Calculated properties

Task: estimate the HISS result for a dangling bond on a Ga atom back-bonded to two As and one O, near the interface between Al₂O₃ and GaAs(001) terminated by Ga (0.8 Å into the GaAs from interface 1, the upper cation-terminated (001) face of GaAs against Al2O3, total charge 0, reaction: among the atoms of Ga-H + HF, a step that breaks Ga-H, Al-O, Al-O, O-Al and F-H and forms Ga-O, O-Al, O-Al, Al-F, Al-F, Al-O, Al-O and H-H) (remark: one path at one site in one model; the products have a lower arrangement; not checked against measurements).
Answer: E_FS relative to isolated neutral passivated site + HF(g) -0.40 eV